Computed values

clean tungsten (110) surface, tris(dimethylamino)silane adsorbed on a full inhibitor layer of aniline (bound by aniline → C6H6N* + ½ H2; 2.0 per nm²), less one molecule per cell,, 1.48 nm² supercell by r2SCAN+rVV10 -> shortest distance from the molecule's N to the surface's W 2.26 Å, shortest distance from the molecule's Si to the surface's W 2.67 Å, shortest distance from the molecule's H to the surface's W 1.79 Å, height of the precursor's Si above the undisturbed layer's top heavy atom 0.0 Å, net Bader charge of the adsorbed molecule -0.67 e
amorphous WO3 with 4.1 × 10¹⁴ OH/cm² (model of W native oxide), pyridine adsorbed, 1.46 nm² supercell by r2SCAN+rVV10 (remark: one patch of a glass that a learned potential made) -> shortest distance from the molecule's N to the surface's W 2.36 Å, net Bader charge of the adsorbed molecule 0.14 e